Relaxed structures from a DFT study of these cases:
- W on Ga's site with added H near the interface of amorphous Al2O3 on β-Ga2O3(-201)
- W on Ga's site near the interface of amorphous Al2O3 on β-Ga2O3(-201)

They can include metastable forms and reference structures, such as a clean host or a free molecule. Learned potentials proposed many of the starting structures, and made any amorphous part.

A periodic cell (Al48Ga60O162), relaxed in r2SCAN:
270
Lattice="10.5862 0 0 0.3246 10.5813 0 0 0 25.3893" pbc="T T T"
Al 0.472 9.927 0.019
Ga 5.983 8.684 0.119
Ga 3.683 6.662 0.203
Ga 7.834 0.147 0.417
Ga 9.886 2.246 0.351
Ga 1.697 4.232 0.45
O 3.389 4.859 0.798
O 5.458 6.942 0.76
O 7.62 9.073 1.019
O 0.992 2.663 1.074
O 0.413 5.519 1.057
O 8.406 6.14 1.14
O 4.773 9.952 1.089
O 9.6 0.464 1.167
O 3.889 1.909 1.229
O 6.211 4.023 1.154
O 6.662 1.438 1.254
O 2.617 7.698 1.264
O 10.501 8.489 1.29
O 1.859 10.426 1.298
O 8.81 3.386 1.384
Ga 6.462 5.884 2.008
Ga 4.351 3.764 2.076
Ga 2.09 1.598 2.226
Ga 1.053 7.187 2.236
Ga 8.704 8.02 2.175
Ga 3.224 9.273 2.16
Ga 5.08 0.79 2.416
Ga 7.28 2.896 2.483
Ga 9.389 4.947 2.462
Ga 10.856 10.109 2.622
O 2.77 3.215 3.138
O 4.947 5.311 3.109
O 7.13 7.358 3.134
O 9.906 6.713 3.244
O 3.33 0.382 3.288
O 5.516 2.521 3.326
O 7.678 4.636 3.345
O 2.089 6.025 3.403
O 4.306 8.181 3.396
O 1.504 8.83 3.394
O 9.271 9.443 3.437
O 0.64 1.075 3.472
O 10.535 3.921 3.542
O 6.475 10.247 3.492
O 8.345 1.756 3.581
Ga 3.796 6.493 3.949
Ga 6.002 8.529 4.009
Ga 10.024 2.261 4.146
Ga 1.669 4.357 4.059
Ga 7.81 0.095 4.153
Ga 9.77 6.877 5.124
Ga 3.215 0.517 5.152
Ga 5.401 2.638 5.191
Ga 7.576 4.763 5.201
Ga 1.4 8.95 5.243
O 4.921 0.945 5.702
O 7.102 3.07 5.734
O 9.286 5.195 5.702
O 0.873 7.267 5.712
O 3.093 9.422 5.726
O 3.684 6.6 5.846
O 2.077 1.716 5.94
O 4.24 3.835 5.912
O 1.509 4.48 5.916
O 6.42 5.961 5.92
O 8.622 8.054 5.928
O 5.882 8.704 5.888
O 7.709 0.253 5.99
O 9.89 2.383 5.989
O 10.809 10.166 5.961
Ga 4.869 5.376 6.924
Ga 1.915 6.228 6.946
Ga 7.069 7.484 6.949
Ga 4.117 8.346 6.932
Ga 0.525 1.13 6.979
Ga 8.13 2.018 7.015
Ga 2.699 3.246 6.958
Ga 10.307 4.137 6.978
Ga 9.255 9.581 6.981
Ga 6.278 10.473 6.975
O 2.544 7.779 7.926
O 9.344 0.766 8.003
O 6.569 1.436 7.995
O 0.941 2.896 7.982
O 8.75 3.568 8.001
O 3.132 5.008 7.954
O 0.362 5.656 7.975
O 5.292 7.117 7.963
O 7.485 9.22 7.985
O 4.735 9.883 7.969
O 1.572 0.058 8.187
O 3.748 2.176 8.181
O 5.913 4.307 8.179
O 8.1 6.41 8.179
O 10.3 8.51 8.191
Ga 3.261 0.498 8.759
Ga 5.423 2.638 8.773
Ga 7.59 4.756 8.789
Ga 9.791 6.841 8.774
Ga 1.407 8.957 8.764
Ga 0.82 3.039 9.847
Ga 3.022 5.126 9.826
Ga 5.178 7.25 9.836
Ga 9.247 0.871 9.871
Ga 7.394 9.341 9.858
O 0.348 1.353 10.411
O 2.535 3.441 10.378
O 4.712 5.564 10.406
O 6.873 7.668 10.409
O 9.084 9.773 10.429
O 3.156 0.626 10.619
O 8.095 2.087 10.638
O 5.332 2.749 10.632
O 10.257 4.233 10.63
O 1.869 6.324 10.562
O 9.638 6.959 10.617
O 4.017 8.424 10.626
O 1.301 9.13 10.601
O 6.221 10.546 10.606
O 7.489 4.869 10.651
Ga 1.386 0.252 11.63
Ga 6.521 1.504 11.621
Ga 3.569 2.389 11.639
Ga 8.713 3.653 11.644
Ga 4.658 9.959 11.622
Ga 5.735 4.518 11.681
Ga 0.31 5.81 11.66
Ga 7.918 6.62 11.68
Ga 2.428 7.848 11.664
Ga 10.142 8.689 11.721
O 2.026 1.795 12.64
O 4.168 3.938 12.641
O 0.749 7.472 12.618
O 10.732 10.283 12.634
O 4.762 1.147 12.692
O 6.959 3.277 12.705
O 9.121 5.39 12.745
O 6.349 6.055 12.7
O 8.544 8.15 12.67
O 2.893 9.597 12.695
O 7.548 0.441 12.847
O 1.338 4.675 12.815
O 5.706 8.915 12.845
O 9.749 2.587 12.874
O 3.493 6.843 12.947
Ga 9.25 0.894 13.345
Ga 0.874 3.007 13.35
Ga 3.005 5.148 13.407
Ga 7.398 9.34 13.406
Ga 5.185 7.27 13.454
Al 4.687 1.169 14.483
Al 6.898 3.356 14.488
Al 9.129 5.497 14.542
Al 2.768 9.681 14.474
O 6.308 1.744 14.97
O 4.447 10.133 14.963
O 1.288 0.277 15.125
O 8.539 3.866 15.061
O 0.192 5.82 15.138
O 9.101 0.997 15.197
O 0.874 3.043 15.24
O 5.681 4.501 15.176
O 2.9 4.976 15.218
O 3.565 2.276 15.331
O 8.018 6.662 15.318
O 5.351 7.37 15.315
O 7.285 9.489 15.261
O 2.268 8.269 15.387
Al 0.692 7.471 15.5
O 10.01 8.715 15.579
Al 6.43 6.042 15.873
Al 1.91 1.704 15.98
Al 4.103 3.865 16.043
Al 7.287 0.676 16.115
Al 9.552 2.71 16.23
Al 1.283 4.691 16.196
Al 5.542 9.066 16.174
Al 10.517 10.385 16.212
Al 8.4 8.326 16.44
O 5.67 0.181 17.05
O 0.104 1.447 17.1
O 7.927 2.265 17.067
O 10.393 4.103 17.186
O 1.249 6.987 17.218
Al 2.392 8.419 17.312
O 8.706 10.243 17.259
O 2.584 4.117 17.39
O 6.852 5.245 17.389
O 6.732 8.124 17.353
O 4.024 9.125 17.358
O 1.066 9.614 17.498
O 2.628 1.11 17.557
O 5.05 3.497 17.642
O 9.2 7.178 17.727
Al 4.133 0.226 17.92
Al 6.925 3.403 18.082
Al 1.078 0.574 18.306
Al 8.109 5.93 18.368
Al 3.753 4.104 18.683
Al 10.763 7.391 18.657
Al 7.783 0.56 18.817
Al 10.173 4.104 18.914
O 8.417 4.265 18.989
Al 6.634 8.296 19.118
O 6.606 1.93 19.176
O 2.224 7.986 19.387
O 10.706 5.746 19.536
O 4.144 5.556 19.619
O 4.377 0.472 19.678
O 7.441 6.809 19.737
O 4.958 8.348 19.737
O 7.555 9.649 19.718
O 9.142 0.709 19.884
O 0.451 2.884 19.851
O 10.329 8.593 19.898
O 1.174 0.23 19.963
O 3.469 2.952 19.994
Al 3.64 7.188 20.075
Al 5.206 2.087 20.295
Al 1.927 3.075 20.823
Al 1.241 9.16 20.806
Al 4.424 9.726 20.785
Al 10.512 1.297 20.915
Al 9.057 9.622 20.866
O 5.806 3.732 20.968
Al 5.01 5.3 21.327
Al 0.321 5.82 21.291
Al 7.969 6.497 21.402
O 1.651 4.66 21.669
O 2.908 9.417 21.727
O 9.236 5.243 21.82
O 4.076 6.864 21.765
O 0.948 7.335 21.929
O 8.655 8.033 21.906
O 10.598 10.242 21.902
O 5.403 1.49 21.985
O 1.561 1.837 21.963
O 6.391 6.236 22.083
O 5.527 9.336 22.097
O 9.488 2.215 22.235
O 8.146 10.551 22.316
Al 6.162 0.08 22.751
Al 5.609 3.15 22.774
O 4.28 4.413 22.759
Al 5.477 7.648 22.819
Al 8.892 3.743 22.899
Al 9.259 0.652 23.223
Al 2.639 4.756 23.172
O 7.197 3.712 23.494
Al 3.111 9.412 23.532
Al 1.742 1.72 23.685
Al 0.995 7.381 23.679
Al 8.632 8.296 23.661
O 6.923 7.971 23.974
O 3.067 0.53 24.082
O 2.064 3.405 24.155
O 2.193 6.144 24.186
O 9.886 7.043 24.196
O 4.263 8.152 24.166
O 1.53 8.959 24.226
O 0.241 1.023 24.35
O 5.28 2.423 24.413
O 9.767 4.161 24.391
O 9.423 9.725 24.391
O 6.212 10.502 24.503
O 8.268 1.667 24.666
Al 4.498 0.97 25.144
Al 6.832 2.883 25.155
Al 9.607 5.671 25.279
